Computed values

Formula	Space group	Theory	V/N [Å³ per atom]
orthorhombic La<sub>2</sub>MgO<sub>4</sub>	Pbam	DFT (r2SCAN)	14.6